{"compound": "gaseous PtBr2⁻", "system": "doublet, anion of: platinum dibromide", "method": "ωB97X-D3(BJ)", "Pt-Br distance (center to ligand) [Å]": 2.386, "Br-Pt-Br angle [degrees]": 180}